First-principles data

Q: What does r2SCAN on HSE06 geometries give for Zn on a lattice site paired with Zn on a lattice site in c-silicon (charge -1, spin 1/2, about C2h symmetry, nucleus: Si with 4 Si at 2.36 Å, 3.84 Å from the atom with the most spin, mean of 4 alike) (remark: probably depends on the cell's size; the isotropic part lacks core polarization)?
A: The isotropic ²⁹Si hyperfine coupling a is -5.04 MHz and the axial ²⁹Si hyperfine coupling b (A∥ = a + 2b) is -1.74 MHz.

Task: estimate the HSE06 result for oxygen-vacancy–nitrogen complex near the interface of an amorphous HfO2 film on amorphous In3GaZn2O8 (6.4 Å into the a-In3GaZn2O8 from interface 1) (remark: one site in one model).
Answer: net spin moment (charge state +1) 0.00 μB, length of the N atom's shortest bond, to O (charge state +1) 1.507 Å and intrinsic atomic orbital (IAO) charge of the N atom (charge state +1) -0.70 e

Task: estimate the scalar-relativistic LDA result for a two-atom system of uncharged Ge and Ir in free space (lowest-energy electronic solution found, vs. two non-interacting atoms) (remark: not checked against measurements).
Answer: interaction energy (0.8 Å apart) 489.4 eV and interaction energy (0.9 Å apart) 296.6 eV

Q: What does HISS give for the Ru interstitial in baddeleyite-type hafnium oxide (total magnetization (μB): 0 for q = 0, 1 for q = -1, metastable minimum for q = 0) (remark: a lower electronic state was found; one charge is never the lowest (negative U); the host also self-traps holes; such values missed their lab check)?
A: The emission width at 0 K (hole capture at charge -1) is 0.50 eV.

Q: What does PBEsol give for the band of the skeletal bend at CH bonded to two C and Hf (the lower in wavenumber of 2 such; 2 modes per cell) at the reacting site after the step O-H* + Hf(MeCp)2Me(OMe) → O-Hf(MeCp)2(OMe)* + CH4 on α-cristobalite SiO2(101) with 4.9 single silanols per nm² (1.6 nm² cell) (remark: not checked against measurements; the product may have lower forms; rough, from few k-points)?
A: The infrared intensity (per cell, summed over both in-plane directions) is 4.5 km/mol.

Task: estimate the r2SCAN on HSE06 geometries result for antisite N on the Si sublattice in beta-silicon nitride (charge 0, spin 1/2, about C1 symmetry, nucleus: Si with 4 N at 1.71 to 1.77 Å, 2.63 Å from the atom with the most spin).
Answer: net spin on the atom (in its Voronoi cell) 0.015 electrons

Q: What does r2SCAN on r2SCAN+rVV10 geometries give for a C atom (bonded to 2 H and 2 C; one of 2 alike) of intact adsorbed BuNH2 on Cu(111) (clean surface) (coverage = 1.14/nm2)?
A: The Bader charge of C (ground state) is 0.07 e and the range of the initial-state C 1s shifts over the like atoms (highest less lowest) is 0.19 eV.

Task: estimate the PBEsol on HSE06 geometries result for an As substitutional on O in m-zirconia (charge 0, spin 1/2, on the O site with 3 Zr at a mean 2.09 Å, about C1 symmetry, nucleus: Zr with 6 O at 2.03 to 2.27 Å and 1 As at 2.83 Å, 2.83 Å from the atom with the most spin) (remark: this charge is never the stable one; the isotropic part lacks core polarization).
Answer: axial ⁹¹Zr hyperfine coupling b (A∥ = a + 2b) -3.22 MHz

Task: estimate the B2GP-PLYP-D3(BJ)//ωB97X-D3(BJ) result for the gas-phase ion-pair formation e⁻ + Hdmamp → CH2NMe2⁺ + (CH3)2COH⁻ + e⁻ (parent molecule: 1-dimethylamino-2-methyl-2-propanol) (remark: not checked against measurements).
Answer: thermochemical threshold energy at 0 K 8.71 eV

Q: What does scalar-relativistic CCSD(T) give for an isolated pair of neutral Ca and Ba atoms (lowest electronic state found, head-on collision, by centre-of-mass energy) (remark: not checked against measurements; the basis may hold a barely bound electron too tightly)?
A: The distance of closest approach (at 1000 eV) is 0.611 Å.

Q: What does ωB97M-V//ωB97X-D3(BJ) give for NiO2 → NiO + O (gas phase) (remark: not checked against measurements; a ground state's spin is unsure)?
A: The bond dissociation energy at 0 K is 3.00 eV.

Task: estimate the optB88-vdW//rev-vdW-DF2 result for δ-Pd2Al3 (space group P-3m1) (remark: counts from a falsely ferromagnetic state of an element).
Answer: formation energy -0.79 eV per atom

Task: estimate the HISS result for a Zn vacancy defect in wurtzite zinc oxide (space group P63mc, no. 186) (spin magnetic moments of 1 and 0 μB in charge states -1 and -2, respectively) (remark: this method missed its lab check).
Answer: transition level above valence band (-1/-2) 1.62 eV and transition level below conduction band (-1/-2) 1.84 eV

Task: estimate the rev-vdW-DF2//r2SCAN+rVV10 result for the etch step (*Ge)2(*SiH)GeH + CF3(g) → (*Ge)2(*SiH)Ge• + CHF3(g) (CF3• taking H) on Si0.5Ge0.5(100)-(2×1), with one H on each dimer atom (1.22 nm² cell) (remark: r2SCAN+rVV10 missed its lab check on barriers; no saddle was found; one random arrangement of the alloy; semilocal DFT tends to lower or remove radicals' barriers; the barrier from the intact adsorbed state is unknown).
Answer: overall barrier (largest rise from any state to a later one, desorption included) 0.15 eV

Q: What does ωB97M-V without VV10//ωB97X-D3(BJ) give for gaseous PdBr (name: palladium monobromide)?
A: The dipole moment is 5.02 D.

Task: estimate the r2SCAN+rVV10 result for the reaction AlCl3(NH3)2* + 3 H* (on O) → Al vacancy holding 3 H + AlCl3(NH3)2(g) at a top Al atom (originally bonded to 3 O) on a-Al2O3 surface, no adsorbates (cell area 1.11 nm²) (remark: not checked against measurements; one patch of a glass that a learned potential made).
Answer: desorption energy of the etch product 2.49 eV

Task: estimate the rev-vdW-DF2 result for CH3N(CH)CH3* → CH3N(C)CH3* + H* on Ru(0001) (remark: not checked against measurements).
Answer: reaction energy (each species adsorbed separately) -0.66 eV

Task: estimate the PBE0-D3(BJ)/SMD//B3LYP-D4 result for the aqueous cleavage of the Ge-Ge bond of GeH2(GeH3)-GeH3 (a cluster model of germanium) by water (helped by F⁻) (3 more waters included explicitly, 1 mol dm⁻³ etchant, proceeds directly with no adduct) (remark: this method missed its lab check; the change with temperature is unreliable; ωB97M-V's barriers for Ge and SiGe are far above those from measured etch rates).
Answer: log10 of the Eyring rate per bond in s⁻¹ (80 °C, 1 mol/L of etchant) -10.7

Task: estimate the r2SCAN+rVV10//rev-vdW-DF2 result for Al(C2H5)F* on Al-terminated RuAl(100) (remark: the same calculation in rev-vdW-DF2 missed its lab check).
Answer: formation energy (against Al(s), CH4(g), HF(g) and H2(g)) -0.85 eV

Task: estimate the r²SCAN result for an O atom (bonded to 1 In, 1 Ga and 1 Zn at 1.86 to 2.16 Å) in amorphous 3:1:2 indium-gallium-zinc oxide (quenched sample no. 3, free of defects) (remark: such values missed their lab check; a learned potential made the glass).
Answer: quadrupole coupling C_Q of ¹⁷O 2.76 MHz and field-gradient asymmetry η 0.79

Q: What does transition-state theory with Eckart tunneling on ωB97M-V//ωB97X-D3(BJ) give for the homogeneous gas-phase silylation step WCl5 + SiH4 → W(SiH3)Cl4 + HCl (remark: not checked against measurements; strong spin-orbit coupling is left out)?
A: The log10 of the rate constant in cm³ molecule⁻¹ s⁻¹ (100 °C, high-pressure limit) is -29.1, the log10 of the rate constant in cm³ molecule⁻¹ s⁻¹ (200 °C, high-pressure limit) is -25.6, the log10 of the rate constant in cm³ molecule⁻¹ s⁻¹ (300 °C, high-pressure limit) is -23.3 and the log10 of the rate constant in cm³ molecule⁻¹ s⁻¹ (400 °C, high-pressure limit) is -21.7.

Q: What does transition-state theory on rev-vdW-DF2//r2SCAN+rVV10 give for the reaction O-[C5H13O2Si]* + MoO2Cl2 → O-MoOCl2(O[C5H13O2Si])* at a full inhibitor layer of trimethoxy(propyl)silane (bound by Si(nPr)(OMe)3 + H* → SiC5H13O2* + CH4O; 2.0 per nm²), less one molecule per cell, on amorphous TiO2 with 4.1 OH/nm² (1.46 nm² periodic slab, gas held at 10 Pa) (remark: not checked against measurements; from a constrained structure, not a true saddle; one patch of a glass that a learned potential made; other bonds change too; the product can fall back, so it assumes a further step that takes 1 s; with estimated vibrations)?
A: The log10 of the net rate per site in s⁻¹, ignoring competing reactions (250 °C) is -7.8, the log10 of the net rate per site in s⁻¹, ignoring competing reactions (400 °C) is -9.1 and the log10 of the net rate per site in s⁻¹, ignoring competing reactions (550 °C) is -9.9.

Q: What does r2SCAN+rVV10 with HSE06 band edges give for a Ti substitutional on Ge in cristobalite-like germanium diselenide (space group I-42d, no. 122) (remark: a charge may not be stable; this method missed its lab check on levels)?
A: The zero phonon line (hole capture at charge -1) is 1.67 eV, the relaxation energy (hole capture at charge -1) is 0.14 eV and the emission width at 300 K (hole capture at charge -1) is 0.20 eV.

Q: What does PBE0-D3(BJ) give for the gas-phase reaction ZrCl2(NMe2)2 → ZrCl(NMe2)2 + Cl?
A: The Zr-Cl distance to the leaving ligand in the reactant is 2.387 Å, the total Wiberg-Mayer bond order to the leaving ligand is 0.86, the relaxed force constant of the bond that breaks is 196 N/m, the Bader charge on the leaving ligand in the reactant is -0.69 e and the electronic dissociation energy to unrelaxed fragments is 530 kJ/mol.